First-principles data

[revTPSS] Ti-W compound Ti₇W₈ [P4₂/mnm]: enthalpy of formation = 0.05 eV per atom